Task: estimate the PBEsol result for ordered TaCuSiAs0.5P0.5 [P4mm].
Answer: lowest optical phonon at the zone centre (negative if imaginary) 70.64 cm⁻¹